DFT results

Formula; Space group; Case; Functional; Calculated band-gap energy [eV]
Ag4 O4 Pb1 Sr1; C2, #5; +3% biaxial strain in (010), no Poisson relaxation; r2SCAN meta-GGA; 2.18